Simulation summary

The Zn_Al defect (site 4 of 4) in Ga4Al4P7As [R3m, rhombohedral] (1 in 12) was studied in DFT-r2SCAN, where its a equals 3.880 Å, its c-axis lattice parameter equals 76.11 Å, its ⟨d⟩ from the doped site to its 4 NNs equals 2.369 Å and its volume change per atom equals -0.151 %.

Ga5Al2N7 [Imm2, orthorhombic] was studied in DFT-r2SCAN, where its a equals 3.154 Å, its b equals 22.09 Å and its c-axis lattice parameter equals 4.460 Å.

The Na_Sr defect in Sr3ScRhO6 [R-3c, rhombohedral] (1 in 12) was studied in DFT-r2SCAN, where its a equals 9.673 Å, its c-axis lattice parameter equals 11.01 Å, its ⟨d⟩ from the doped site to its 8 NNs equals 2.668 Å and its volume change per atom equals -0.378 %.

Within rVV10, Hf2Zr2VS10 [C2/m] is found to have an a of 22.07 Å, a b of 3.636 Å and a c-axis lattice parameter of 8.524 Å.

The Zn_Al defect in La5Pd2Al [Fmmm, orthorhombic] (1 in 4) was studied in DFT-r2SCAN, where its a equals 11.61 Å, its b equals 11.61 Å, its c-axis lattice parameter equals 13.70 Å, its ⟨d⟩ from the doped site to its 10 NNs equals 3.401 Å and its volume change per atom equals -0.515 %.

Within DFT-r2SCAN, the As_S defect in Ag2HgGeSTe3 [Cm, monoclinic] (1 in 4) is found to have an a of 8.797 Å, a b of 8.792 Å, a c-axis lattice parameter of 7.538 Å, a ⟨d⟩ from the doped site to its 3 NNs of 2.490 Å and a volume change per atom of 0.265 %.

The Cr_Zn defect in Ti2ZnN MAX phase (1 in 8) was studied in DFT-r2SCAN, where its a equals 2.991 Å, its c-axis lattice parameter equals 13.44 Å, its ⟨d⟩ from the doped site to its 12 NNs equals 2.906 Å and its volume change per atom equals 0.102 %.

Within r²SCAN+D3(BJ), the Ge_Bi defect (site 2 of 2) in CuBi4Te7 [P-3m1, trigonal] (1 in 12) is found to have an a of 4.272 Å, a c-axis lattice parameter of 23.92 Å, a ⟨d⟩ from the doped site to its 6 NNs of 3.023 Å and a volume change per atom of -1.778 %.

Ti2Ni2GeSi [R3m] was studied in DFT-r2SCAN, where its a equals 3.945 Å and its c-axis lattice parameter equals 19.34 Å.

Within DFT-PBEsol, a thin (10-10)-oriented layer of Sc3Ga (about 11 Å thick) is found to have an a of 4.918 Å, a b of 6.165 Å, a mean NN distance of 2.948 Å and a thickness between the outermost atoms of 8.740 Å.

SrIr2O6 [P-31m] was studied in DFT-r2SCAN, where its a equals 5.306 Å, its c-axis lattice parameter equals 5.200 Å, its theoretical density equals 7.441 g cm⁻³ and its mean NN distance equals 2.030 Å.

The Ir_Ga defect in GaSb (1 in 16) was studied in DFT-r2SCAN, where its a equals 6.124 Å, its ⟨d⟩ from the doped site to its 4 NNs equals 2.544 Å and its volume change per atom equals -0.378 %.

InAl9Sb10 [P1] was studied in DFT-r2SCAN, where its a equals 4.402 Å, its b equals 7.608 Å and its c-axis lattice parameter equals 18.09 Å.

Within DFT-r2SCAN, the Si_Ga defect (site 6 of 8) in ordered GaP0.75As0.25 [R3m, rhombohedral] (1 in 24) is found to have an a of 3.893 Å, a c-axis lattice parameter of 75.97 Å, a ⟨d⟩ from the doped site to its 4 NNs of 2.280 Å and a volume change per atom of -0.331 %.

Within DFT-r2SCAN, the Mn_Rh defect in KRhSe2 [R3m, rhombohedral] (25% Mn) is found to have an a of 3.840 Å, a c-axis lattice parameter of 21.96 Å, a ⟨d⟩ from the doped site to its 6 NNs of 2.626 Å and a volume change per atom of 1.584 %.

Within DFT-r2SCAN, the Lu_Sn defect in stannite-type Cu2HgSnTe4 (1 in 4) is found to have an a of 6.233 Å, a c-axis lattice parameter of 12.53 Å, a ⟨d⟩ from the doped site to its 4 NNs of 2.879 Å and a volume change per atom of 0.435 %.

Within DFT-HSE06, the S_N defect (site 2 of 2) in orthorhombic BeSiN2 [Pna2_1, orthorhombic] (1 in 32) is found to have an a of 4.987 Å, a b of 5.760 Å, a c-axis lattice parameter of 4.703 Å, a ⟨d⟩ from the doped site to its 4 NNs of 2.084 Å and a volume change per atom of 1.973 %.

The Ta_Zr defect (site 2 of 3) in ordered Hf0.625Zr0.375C [P3m1, trigonal] (1 in 9) was studied in DFT-r2SCAN, where its a equals 3.322 Å, its c-axis lattice parameter equals 21.05 Å, its ⟨d⟩ from the doped site to its 6 NNs equals 2.273 Å and its volume change per atom equals -0.716 %.

Within DFT-r2SCAN, In5Sn2 [C2/m, monoclinic] is found to have an a of 10.62 Å, a b of 4.674 Å and a c-axis lattice parameter of 7.584 Å.

Cu3TaS3Te [R3m] was studied in DFT-r2SCAN, where its a equals 8.072 Å and its c-axis lattice parameter equals 9.370 Å.

The Ca_Pt defect in WPt2 [Immm, orthorhombic] (5.56% Ca) was studied in DFT-r2SCAN, where its a equals 2.774 Å, its b equals 3.987 Å, its c-axis lattice parameter equals 8.379 Å, its ⟨d⟩ from the doped site to its 12 NNs equals 2.841 Å and its volume change per atom equals 1.859 %.

The As_Sn defect (site 2 of 2) in NbPd12Sn3 [P4/mmm, tetragonal] (1 in 6) was studied in DFT-r2SCAN, where its a equals 3.973 Å, its c-axis lattice parameter equals 15.96 Å, its ⟨d⟩ from the doped site to its 12 NNs equals 2.831 Å and its volume change per atom equals -0.498 %.

Pt substituting for Si in Zn2SiO4 [I-42d] (1 in 4) was studied in DFT-r2SCAN, where its a equals 7.125 Å, its c-axis lattice parameter equals 6.392 Å, its ⟨d⟩ from the doped site to its 4 NNs equals 1.954 Å and its volume change per atom equals 1.972 %.

Within DFT-r2SCAN, the In_Ge defect (site 6 of 8) in Sn5Ge8Si [Imm2, orthorhombic] (1 in 16) is found to have an a of 4.231 Å, a b of 4.221 Å, a c-axis lattice parameter of 42.61 Å, a ⟨d⟩ from the doped site to its 4 NNs of 2.697 Å and a volume change per atom of 1.419 %.